{"compound": "tetragonal ordered Rb0.5K0.5NbO3", "space_group": "#123", "method": "r²SCAN", "net magnetic moment μ [μ_B/atom]": 0.00}